First-principles data

| Crystal | Symmetry | Case | Method | Remark | Result | measured |
|---|---|---|---|---|---|---|
| cubic Ba<sub>2</sub>HfFeO<sub>6</sub> | Fm-3m | neutral V<sub>O</sub>, periodic cell with 30 atoms | r2SCAN | - | mean outward displacement of first-shell atoms from the defect site 0.136 angstrom; greatest distance moved by any host atom 0.273 angstrom | - |
| orthorhombic Cd<sub>5</sub>ZnTe<sub>6</sub> | I222 | Se<sub>Te</sub> (next to 3 Cd and 1 Zn), 1-in-12 replacement | HSE06 | doubtful: it includes the strain energy of another functional's geometry | substitutional energy -0.3 eV | - |
| rhombohedral Cu (10-11) surface | R-3m | t<sub>film</sub> = 10.8 Å | PBEsol | - | calculated band gap 0.0 eV | bulk Cu (phase not stated): band gap 0 eV (a metal, no gap) |
| monoclinic Ni<sub>5</sub>Cu<sub>3</sub>In<sub>4</sub> | P2/m | Al<sub>In</sub> (next to 3 Cu and 7 Ni), 1-in-8 replacement | r²SCAN-L | - | DOS within ~0.4 eV of E<sub>F</sub> 0.526 states/eV per atom | - |